First-principles data

- Y₂Si₂O₇ (P2₁/c): r²SCAN formation energy -3.48 eV per atom